Computed values

the intermediate in the aqueous cleavage of the Ge-Si bond of GeH3-SiH3 (a cluster model of SiGe) by water (helped by NH3), 3 further explicit waters, etchant at 1 mol/L, direct path with no adduct; at this point: with the bond broken and a new group on the center by ωB97M-V/SMD//B3LYP-D4 -> central Ge atomic charge (IAO) 0.81 e, charge of the departing Si atom in the intrinsic atomic orbital basis -0.28 e, Wiberg bond index of the newly formed Ge–O bond 0.72
a 4-atom Mn cluster on bare RuAl(110), unreacted with the surface by RPBE (remark: the same calculation in r2SCAN+rVV10 missed its lab check; a larger cell may hold a lower, longer shape) -> ΔE(upright or heaped − flat-lying) 1.53 eV
reaction Ni(CH2CHCH2)2* → Ni(CH2CHCH2)(CH2CCH2)* + H* on Ni-terminated δ-Ni2Si(100) (axes b < a < c) precovered with 2.9 CH2CHCH2 per nm², 1.05 nm² surface supercell by harmonic transition-state theory on rev-vdW-DF2 (remark: this method missed its lab check on clean surfaces' barriers; the layer rearranges into a higher form than its reference, and a lower one may exist; may be too fast, as any rise to the separated fragments isn't counted) -> log10 kf(200 °C) in s⁻¹ 1.0, log10 kf(300 °C) in s⁻¹ 3.0, log10 kf(400 °C) in s⁻¹ 4.4, log10 of the reactive uptake coefficient at 300 °C, excluding site blocking by the layer -7.9
parallel bilayer of H-WTe2 on SnS2 midway between AbC AbA and AbC BcB stacking, stacking notation starts at the bottom, capitals mark anions, common in-plane lattice imposed on the layers by optB86b-vdW (remark: not checked against measurements; rough, as the gap is nearly or fully closed) -> potential step (top vacuum minus bottom vacuum) 378.7 mV